DFT results

With r²SCAN ΔSCF, we obtain for a Ga atom (with a share of the trapped electrons; neighbours O at 1.88, 1.91, 2.04 and 2.12 Å; nearest metal In at 2.75 Å; 2.75 Å from the defect) at interstitial H (charge -1; as a hydroxyl; nearest metals Zn at 2.4 Å, Zn at 2.4 Å, Zn at 2.4 Å, Ga at 2.6 Å and In at 2.7 Å) in amorphous In-Ga-Zn oxide (In:Ga:Zn = 5:1:6) (remark: not checked against measurements; a learned potential made the glass; it may ionize in a larger cell; metals trap two of the electrons, and in HSE06 such forms are almost never as stable as charge +1; includes a lasting rearrangement of the glass; without the cell's charged background, about 0.2 eV higher per unit of positive charge) a ΔBE(Ga 2p) relative to the Ga mean in the defect-free film of -1.07 eV.

With PBEsol ΔSCF on HSE06 geometries, we obtain for a Ga atom (bonded to 1 F at 1.76 Å and 3 N at 1.91 to 1.94 Å; bonded to the added F; 0.9 Å into the GaN from the interface at the Ga face (0001) of GaN) at a Ga dangling bond (backed by three N) with added F (charge 0; at the interface at the Ga face (0001) of GaN) in a stack of polar-oriented GaN with SiO2 overlayers (remark: atoms' shifts narrowly missed their lab check; one small model of the interface) a Ga 2p BE shift vs. the same atom without the defect of 0.27 eV, a Ga 2p initial-state shift referenced to the same atom without the defect of -0.07 eV and a core-hole screening contribution to the Ga 2p shift with respect to the same atom in the absence of the defect of 0.34 eV.

With r²SCAN ΔSCF, we obtain for a Ga atom (with a share of the trapped electrons; neighbours O at 1.88, 1.89, 2.17 and 2.28 Å; nearest metal Zn at 2.30 Å; 2.79 Å from the defect) at an O vacancy holding one H (charge -1; as H on metal; the missing O was bonded to 3 Ga; nearest metals Ga at 1.5 Å, Ga at 2.0 Å, Zn at 2.7 Å, Ga at 2.8 Å and Zn at 3.4 Å) in amorphous gallium-zinc oxide (2:1 Ga:Zn) (remark: not checked against measurements; a learned potential made the glass; metals trap two of the electrons; without the cell's charged background, about 0.2 eV higher per unit of positive charge) a ΔBE(Ga 2p) relative to the Ga mean in the defect-free film of -0.96 eV.

Calculations on a Ga atom (neighbours O at 1.82, 1.84, 1.87 and 1.89 Å; nearest metal Zn at 2.81 Å; 2.32 Å from the defect) at interstitial H (charge +1; as a hydroxyl; nearest metals Ga at 2.3 Å, Zn at 2.4 Å, Zn at 2.4 Å, Ga at 2.7 Å and Zn at 2.7 Å) in amorphous mixed oxide of indium, gallium and zinc in the atomic proportions 1:3:2 with HSE06 ΔSCF on r²SCAN geometries (remark: not checked against measurements; a learned potential made the glass; without the cell's charged background, about 0.2 eV higher per unit of positive charge) yield a ΔBE(Ga 2p) relative to the Ga mean in the defect-free film of -0.04 eV.

Calculations on a Ga atom (neighbours O at 1.87, 1.91 and 1.93 Å; H at 1.55 Å; nearest metal In at 3.04 Å; 1.55 Å from the defect) at an O vacancy holding one H (charge -1; as H on metal; the missing O was bonded to 2 In and 1 Ga; nearest metals In at 1.6 Å, In at 2.1 Å, Ga at 2.4 Å, Zn at 3.6 Å and In at 3.9 Å) in amorphous mixed oxide of indium, gallium and zinc in the atomic proportions 10:1:1 with LAK ΔSCF on r²SCAN geometries (remark: not checked against measurements; a learned potential made the glass; it may ionize in a larger cell; metals trap two of the electrons, and in HSE06 such forms are almost never as stable as charge +1; without the cell's charged background, about 0.2 eV higher per unit of positive charge) yield a ΔBE(Ga 2p) relative to the Ga mean in the defect-free film of 0.32 eV.

With HSE06 ΔSCF on r²SCAN geometries, we obtain for a Ga atom (neighbours O at 1.87, 1.94, 1.95 and 1.97 Å; H at 1.74 Å; nearest metal Ga at 2.94 Å; 1.74 Å from the defect) at an O vacancy holding one H (charge +1; as H on metal; the missing O was bonded to 3 Ga; nearest metals Ga at 1.8 Å, Ga at 1.8 Å, Ga at 2.0 Å, Zn at 2.9 Å and Ga at 3.0 Å) in amorphous Ga-Zn oxide (Ga:Zn = 5:1) (remark: not checked against measurements; a learned potential made the glass; without the cell's charged background, about 0.2 eV higher per unit of positive charge) a ΔBE(Ga 2p) relative to the Ga mean in the defect-free film of 0.09 eV.

With HSE06 ΔSCF on r²SCAN geometries, we obtain for an Au interstitial defect (Au_{i}) in zincblende GaAs (F-43m) (charge +1, atom: Ga with 4 As at 2.40 to 2.68 Å and 1 Au at 2.54 Å, 2.5 Å from the defect) (remark: such values missed their lab check, which had only other elements; one k-point can split like atoms by about 0.3 eV) a Ga 2p core-level shift relative to the perfect crystal of 0.39 eV.

Calculations on a Ga atom (neighbours O at 1.87, 1.93, 1.97 and 1.99 Å; H at 1.63 Å; nearest metal Ga at 3.02 Å; 1.63 Å from the defect) at interstitial H (charge -1; as H on metal; nearest metals Ga at 1.6 Å, Ga at 1.8 Å, Ga at 2.8 Å, Ga at 2.9 Å and Ga at 3.0 Å) in amorphous-phase Ga2O3 with LAK ΔSCF on r²SCAN geometries (remark: not checked against measurements; a learned potential made the glass; usually not the lowest form at this charge; without the cell's charged background, about 0.2 eV higher per unit of positive charge) yield a ΔBE(Ga 2p) relative to the Ga mean in the defect-free film of -0.44 eV.